Computed values

Task: estimate the r2SCAN result for neutral Va_Cd (site 1 of 2) in Cd₄Te₃Se [R3m, no. 160] (32-atom simulation cell, -3% equibiaxial strain parallel to (111)).
Answer: theoretical maximum bandgap in the neighbourhood of the Fermi energy 1.137 eV and theoretical E_gap (HOMO-LUMO) 0.000 eV

Task: estimate the rev-vdW-DF2 result for Al₅GaP₂As₄ [Cm, no. 8].
Answer: theoretical VBM–CBM gap 1.53 eV

Task: estimate the PBE result for P_Ge (next to 4 Pb) in SnPb₂CGe₂ [P3m1, no. 156] (P doping level: 25%).
Answer: a-axis length 4.245 angstrom, lattice constant c 10.55 angstrom, average distance from the impurity site to the 4 nearest atoms 2.725 angstrom and change in average atomic volume -0.344 %

Task: estimate the WC result for Hf_Nb in ilmenite LiNbO₃ (1 of 8 replaced).
Answer: theoretical maximum bandgap in the neighbourhood of the Fermi energy 3.804 eV and theoretical E_gap (HOMO-LUMO) 0.000 eV
Experiment gives undoped LiNbO3 (R3c) a band gap of 4.0 eV (approximate).

Q: What does PBEsol give for SiC(101̄0) [P6₃/mmc, no. 194] (12.4 Å thick)?
A: The nearest-neighbor distance averaged over all atoms is 1.995 angstrom, the film thickness (nucleus to nucleus) is 11.29 angstrom and the closest atom–atom distance is 1.953 angstrom.

Q: What does PBEsol give for the (11-20) surface of CdZnSSe [P3m1] (8.1 Å film)?
A: The nearest-neighbor distance averaged over all atoms is 2.363 angstrom, the film thickness (nucleus to nucleus) is 6.507 angstrom and the closest atom–atom distance is 2.241 angstrom.

Q: What does PET-OMat-S (machine-learned potential) give for neutral Va_Mo in a sheet of MoS₂ (in-plane biaxial strain ε = +1.5%, 36-atom cell, S-rich limit)?
A: The formation energy is 3.72 eV.

Task: estimate the LDA result for Te substituting for Sb in Ga4Sb3P [P-43m] (8.33% Te) (remark: doubtful).
Answer: electronic density of states near the Fermi level (within about 0.4 eV) 0.127 states/eV per atom

Q: What does PBE give for InAlSbBi(112̄0) [R3m, no. 160] (9.2 Å thick)?
A: The surface energy is 0.35 J/m².

Task: estimate the HSE06 result for a 2D sheet of BiSbSeTe₂ [R3m, no. 160] (3-layer stack).
Answer: theoretical minimum vertical band gap 0.516 eV

Task: estimate the PBE+D3(BJ) result for the (10-11) surface of hexagonal diamond Sn [P63/mmc] (8.8 Å film, hydrogen-capped).
Answer: theoretical minimum vertical band gap 0.651 eV
When bulk Sn (α, Fd-3m) is measured, the band gap is 0.0 eV (300 K).

Task: estimate the PW91 result for C [Ia-3].
Answer: theoretical maximum bandgap in the neighbourhood of the Fermi energy 2.405 eV and theoretical E_gap (HOMO-LUMO) 2.405 eV
In the lab, C (diamond, Fd-3m) shows a band gap of 5.5 eV (bulk).

Q: What does PBEsol give for neutral Pd_Au in L12 PdAu₃ (32-atom host supercell)?
A: The mean radial displacement of the defect's first coordination shell (positive outward) is -0.016 angstrom and the largest host-atom relaxation distance is 0.025 angstrom.

Q: What does PBE0@PBE give for BaSeS₃(001) [P2₁/m, no. 11] (20.4 Å thick)?
A: The theoretical VBM–CBM gap is 2.62 eV.

Q: What does PBE give for K₂BiSbF₁₂ [Cmmm, no. 65]?
A: The formation energy is -2.38 eV per atom.

Task: estimate the vdW-DF result for the (100) surface of TaVO4 [Cmmm] (9.8 Å film).
Answer: electronic density of states near the Fermi level (within about 0.2 eV) 0.396 states/eV per atom, spin polarization near the Fermi level 61.25 % and largest single-site spin moment (m_max) 2.145 μ_B

Q: What does r2SCAN give for Cu₃TaSeS₃ [R3m, no. 160]?
A: The average electron effective mass is 1.18 m_e.

Q: What does PBEsol give for a (110)-oriented film of CdSe (roughly 8 Å in thickness, outermost Se sites occupied by S)?
A: The electron affinity χ is 4.91 eV.

Task: estimate the LDA result for Ta_Mo (next to 8 Mo) in Mo₃Re [P4/mmm, no. 123] (Ta doping level: 16.7%).
Answer: electronic density of states near the Fermi level (within about 0.4 eV) 0.736 states/eV per atom

Q: What does r2SCAN give for Pb_Li (next to 4 Bi and 4 Li) in cubic Li₃Bi (1 of 24 replaced) (remark: doubtful)?
A: The total spin moment per cell is 0.333 μ_B and the largest single-site spin moment (m_max) is 0.019 μ_B.

Task: estimate the PBE result for a neutral Cu interstitial in InGa4AlSb6 [R3] (24-atom cell, from the pure elements) (remark: doubtful: it includes the strain energy of another functional's geometry).
Answer: formation energy 1.40 eV

Q: What does LAK give for RbNaF₂(110) [P4/mmm, no. 123] (13.2 Å thick) (remark: doubtful: it includes the strain energy of another functional's geometry)?
A: The surface energy is 0.03 J/m².

Task: estimate the PBE result for neutral Va_Nb (site 2 of 4) in Ta₂Nb₄AsP₅ [Cm, no. 8] (36-atom host supercell, chemical potentials taken from the elemental phases) (remark: doubtful: it includes the strain energy of another functional's geometry).
Answer: formation energy 4.26 eV

Q: What does PBEsol give for a 2D sheet of ScNbSe₆ (remark: doubtful)?
A: The vacuum work function is 5.39 eV.